{"compound": "ZrAl", "space_group": "Cmcm", "system": "off-center O on Al's site", "method": "r2SCAN + defect scattering theory", "remark": "not checked against measurements; may depend on the cell's size", "direction-averaged residual resistivity per atomic percent in the dilute limit [μΩ cm per at.%]": 51.2, "a-axis residual resistivity per atomic percent in the dilute limit [μΩ cm per at.%]": 20.8, "specific residual resistivity along the b axis (dilute limit) [μΩ cm per at.%]": 69.9, "c-axis residual resistivity per atomic percent in the dilute limit [μΩ cm per at.%]": 63.0}
{"compound": "otherwise clean Si(001)-2×1, with its top three layers of Ge", "system": "reaction Cl* + H* → HCl(g) (recombinative desorption) at neighbouring atoms of two dimers in one row (Ge-Cl and Ge-H), 2.36 nm² simulation cell", "method": "HSE06-D3(BJ)//r2SCAN+rVV10", "remark": "r2SCAN+rVV10 missed its lab check on barriers; a state with two lone dangling bonds may have a lower, spin-polarized form", "energy barrier [eV]": 1.24, "overall reaction barrier, maximum energy rise from any state to a subsequent state, including product desorption [eV]": 1.66}
{"compound": "an O vacancy in amorphous In-Zn oxide (In:Zn = 5:1)", "system": "mean over samples", "method": "HSE06 + transition-state theory with r2SCAN prefactors", "remark": "a learned potential made the glass; not checked against measurements", "E_a from an Arrhenius fit of the defect diffusivity over 100–400 °C, charge state +2 [eV]": 1.15}
{"compound": "amorphous SiO2", "system": "one H2O molecule", "method": "transition-state theory on PBE0-D3(BJ) on r2SCAN+rVV10 geometries", "remark": "the same calculation in r2SCAN+rVV10 missed its lab check on average over such films; a learned potential made the glass; uncertain by an order of magnitude or more; a real film may be far more permeable; in some cells what the saddle joins is unconfirmed, or the barrier is only a lower bound for its path, or the gas only turns or shifts at the saddle, or one of the path's saddles is unconfirmed, so the barrier may be too low, or the top is approximate, as no saddle converged, or a lower path may be missing", "dilute-gas permeability at 200 °C (log10 of the value in mol/(m s Pa), median of 5 cells)": -18.4, "dilute-gas permeability at 400 °C (log10 of the value in mol/(m s Pa), median of 5 cells)": -17.4, "dilute-gas permeability at 900 °C (log10 of the value in mol/(m s Pa), median of 5 cells)": -16.2}
{"compound": "ordered Hf0.5Zr0.5O2", "space_group": "#7", "system": "substitutional Mn impurity at the Hf site (Mn_Hf), spin magnetic moments of 4 and 5 μB in charge states -1 and -2, respectively", "method": "HSE06 + one-dimensional multiphonon theory", "remark": "the host also self-traps holes; from an extrapolated curve; other routes probably dominate; depends on where the coupling is taken; such values missed their lab check badly, and real capture can be far faster", "σ_p (direct multiphonon, 300 K, q = -2) [cm²]": 4e-18, "σ_p (direct multiphonon, 150 K, q = -2) [cm²]": 1.4e-18, "σ_p (direct multiphonon, 450 K, q = -2) [cm²]": 1.5e-17, "hole capture coefficient C_p at 300 K by direct multiphonon capture, initial charge state -2 [cm³/s]": 2.9e-11, "apparent activation energy E_σ for hole capture at charge -2, from the cross-section near 300 K [eV]": 0.07}
{"compound": "the reaction SiH2CH3* → SiHCH3* + H* on Si-terminated tetragonal MoSi2(112)", "method": "harmonic transition-state theory on r2SCAN+rVV10//rev-vdW-DF2", "remark": "the same calculation in rev-vdW-DF2 missed its lab check on barriers; the saddle has no imaginary mode on a rigid slab", "log10 of the forward rate constant in s⁻¹ at 200 °C": 9.1, "log10 of the forward rate constant in s⁻¹ at 300 °C": 9.5, "log10 of the forward rate constant in s⁻¹ at 400 °C": 9.7, "common logarithm of the rate constant of the back reaction in s⁻¹ per site, at 300 °C and unit coverages": 6.4}
{"compound": "WS2", "system": "knocked-on sulfur atom, 2H polytype, bonded to 3 W, 150-atom cell at 0 K, at r2SCAN+rVV10's lattice, kicked about 3° off the line of one of its bonds, towards that neighbour, 3° from pointing at a bonded neighbour, 47° from the c axis, on a line that passes 0.1 Å from the W atom 2.4 Å ahead, one trajectory after a recoil of 17.2 eV", "method": "PBEsol on r2SCAN geometries", "remark": "not checked against measurements", "total formation energy of the relaxed residual defects [eV]": 6.10}
{"compound": "ordered GeSe0.75S0.25", "space_group": "#2", "system": "substitutional Cl impurity at the Se site (Cl_Se), atomically ordered alloy, substitution at the 2i Wyckoff site, 3 neighbouring Ge atoms, average site–Ge distance 2.56 Å", "method": "HSE06", "remark": "this method missed its lab check", "ε(+1/-1) − E_v [eV]": 1.27, "E_c − ε(+1/-1) [eV]": 0.19}
{"compound": "gaseous AlMe(NMe2)2", "system": "name: bis(dimethylamido)(methyl)aluminium", "method": "ωB97X-D3(BJ)", "charge on the Al atom from Hirshfeld population analysis (HPA) [e]": 0.57, "q_Hirshfeld(CH₃) [e]": -0.18, "Hirshfeld charge on each NMe2 ligand [e]": -0.19}
{"compound": "phosphosilicate glass with one P to eight Si (modelled as Si32P4O74)", "system": "one H2 molecule, at one cell's bottleneck, in a ring of 6 Si and 6 O atoms, centred 2.15 Å from the nearest atom of the undisturbed glass, closest contact H to O 2.25 Å", "method": "PBE0-D3(BJ) on r2SCAN+rVV10 geometries", "remark": "not checked against measurements; the glass is a bond-switching model", "percolation barrier for permeation through the glass, measured from the free gas [eV]": 0.40, "migration barrier from the lowest-energy site to the highest saddle point on the most favorable path through the glass [eV]": 0.56}
{"compound": "direct dissociation of CN* to adsorbed C and adsorbed N over Mo(321)", "method": "RPBE//rev-vdW-DF2", "remark": "not checked against measurements", "Δ_rE for separately adsorbed species [eV]": -0.24}
{"compound": "interstitial O in amorphous InGaZnO4", "system": "at a site where it rests at charge 0 as a peroxide ion, with O bonded to Ga at 1.88 Å, Zn at 2.07 Å, and O bonded to Zn at 2.00 Å, Zn at 2.22 Å", "method": "DD-PBE0", "remark": "a learned potential made the glass; not checked against measurements, and a related check on crystals missed; a single hole may be bound too weakly; one site in one model; includes a lasting rearrangement of the glass", "effective electron correlation energy (U) [eV]": -0.90}